Computed values

At the DFT-HSE06 level, Ag in an interstitial position (Ag_i) in hawleyite (cadmium(II) sulfide) shows a shortest Ag–S bond length, q = +1 of 2.58 Å.